First-principles data

CSi (Cm); GFN1-xTB (tight binding); density of states within about 0.2 eV of the Fermi level: 0.201 states/eV per atom
RhW (Pm3̄m), fixed WMo cell; GGA-PBE; density of states within about 0.2 eV of the Fermi level: 1.815 states/eV per atom; mean Fermi velocity: 3.747 10⁵ m/s; elastic constant C11: 5.24 GPa; elastic constant C12: 343.5 GPa; elastic constant C44: 58.88 GPa
Au₂CNa₄Se (Amm2); PW91 (remark: doubtful); density of states within about 0.2 eV of the Fermi level: 0.057 states/eV per atom
Zr2Ti3N5 (Immm); DFT-LDA; density of states within about 0.2 eV of the Fermi level: 0.372 states/eV per atom
InLaPt₄ (F4̄3m); GGA-PBEsol; density of states within about 0.2 eV of the Fermi level: 0.471 states/eV per atom
CeFe₂Ge₂La (P4mm); GGA-PBEsol (remark: doubtful); density of states within about 0.2 eV of the Fermi level: 0.862 states/eV per atom
B4AlP4As (Imm2); GGA-PBEsol; density of states within about 0.2 eV of the Fermi level: 0.129 states/eV per atom
As₂Pt₂Sr (P4/nmm); GGA-PBE (remark: doubtful); density of states within about 0.2 eV of the Fermi level: 0.624 states/eV per atom
W4Mo (I4/m); GGA-PBE; density of states within about 0.2 eV of the Fermi level: 0.485 states/eV per atom; Drude plasma energy (mean over directions): 7.267 eV; Drude plasma energy (in the basal plane): 7.257 eV; Drude plasma energy (along c): 7.286 eV; resistivity times mean free path, ρλ (mean over directions): 8.282 10⁻¹⁶ Ω m²; resistivity times mean free path, ρλ (in the basal plane): 8.262 10⁻¹⁶ Ω m²
HgSiSb2 (P4/mmm); GGA-PBE; density of states within about 0.2 eV of the Fermi level: 0.412 states/eV per atom; mean Fermi velocity: 9.594 10⁵ m/s
N₄Nb₃Ta (Pm), ε_[010] = +0.5%, uniaxial; DFT-LDA; density of states within about 0.2 eV of the Fermi level: 0.297 states/eV per atom
CoFe (Pm3̄m); revPBE; density of states within about 0.2 eV of the Fermi level: 0.662 states/eV per atom; spin polarisation near the Fermi level: -54.49 %; largest spin moment on one atom: 2.831 μB; vs observed: ordered moment = 3 μB (CuZn type, for Fe, ordered state)
MoSiC2 (P63mc), +2% biaxial strain in the (0001) plane; DFT-LDA (remark: doubtful); density of states within about 0.2 eV of the Fermi level: 0.349 states/eV per atom
Hf₂N₅Ti₃ (R3̄m); RPBE; density of states within about 0.2 eV of the Fermi level: 0.389 states/eV per atom
CoRu₇ (Amm2), ε_[001] = +0.5%, uniaxial; GGA-PBEsol; density of states within about 0.2 eV of the Fermi level: 0.950 states/eV per atom; energy relative to the unstrained cell: 0.441 meV/atom; uniaxial stress, positive in tension: 2.366 GPa
Hf3P2S3 (P-62m), +2.4% uniaxial strain along [11-20]; r2SCAN+rVV10; density of states within about 0.2 eV of the Fermi level: 0.126 states/eV per atom